SrF2 (No. 225) (fluorite-type structure, in shear on (001) along [110], other stresses relaxed) was studied in r²SCAN, where its distance between the F-F neighbours that the load stretches most (at 0% shear strain) equals 2.894 Å, its distance between the F-F neighbours that the load stretches most (at 1.4% shear strain) equals 2.895 Å, its distance between the F-F neighbours that the load stretches most (at 3.5% shear strain) equals 2.899 Å, its distance between the F-F neighbours that the load stretches most (at 7% shear strain) equals 2.917 Å, its distance between the F-F neighbours that the load stretches most (at 10.5% shear strain) equals 2.946 Å and its distance between the F-F neighbours that the load stretches most (at 14% shear strain) equals 2.986 Å.